DFT results

When zirconium titanate (ZrTiO4) [P2/c, #13] is calculated with diffusion Monte Carlo on cohesion (with LDA's fixed nodes), the DMC cohesive energy is 7.02 eV per atom.

When BP3O6N2 [C2] is calculated with diffusion Monte Carlo on cohesion (with LDA's fixed nodes), the DMC cohesive energy is 5.41 eV per atom.